DFT results

Hf2Ru in P4/mmm, (110) surface, 9.1 Å film
functional: HSEsol
remark: doubtful: it includes the strain energy of another functional's geometry
surface energy: 2.19 J/m²

GaZn₂Ca₃ in P3̄m1, No. 164
functional: r2SCAN
density of states within about 0.4 eV of the Fermi level: 0.522 states/eV per atom

In₄Sr₃O₉ in R32, No. 155
functional: PBEsol
formation energy: -2.09 eV per atom

Ni₅GeS₂ in I4/mmm, No. 139
functional: LDA
density of states within about 0.4 eV of the Fermi level: 0.600 states/eV per atom

BaSr4Ca in P4/mmm, (101) surface, 13.3 Å film
functional: r2SCAN
mean distance to the nearest neighbour: 4.091 Å
distance between the film's outermost nuclei: 12.09 Å
shortest distance between two atoms: 3.976 Å

GaScO₃ in R3, No. 146, neutral native Ga interstitial, cell size N_atoms = 40
functional: HSE06
theoretical widest gap near the Fermi level: 2.497 eV
theoretical gap between filled and empty levels: 1.599 eV
net spin moment of the cell: 1 μB
largest spin moment on one atom: 0.109 μB

Co₂V₁₃Ti in Cm, No. 8, dopants close together
functional: HSE06
density of states within about 0.4 eV of the Fermi level: 0.857 states/eV per atom

Au₆La in C2/c, No. 15, (001)-oriented surface, film 8.9 angstroms in thickness
functional: PBEsol
surface energy: 1.04 J/m²

Zn₂CuPd₃ in P4/mmm, No. 123, neutral missing Pd atom (next to 4 Cu, 6 Pd and 4 Zn), 24-atom supercell, referenced to the pure elements
functional: PBEsol
formation energy: 1.58 eV

SrAuP in Immm
functional: SOGGA
density of states within about 0.2 eV of the Fermi level: 0.106 states/eV per atom

Al2GeTe in I-42d
functional: BEEF-vdW
volume: 27.8 Å³ per atom

Ga₃Ni₂Mn in P4/mmm, No. 123, (110)-oriented surface, film 7.7 angstroms in thickness
functional: r2SCAN
remark: doubtful
density of states within about 0.2 eV of the Fermi level: 0.491 states/eV per atom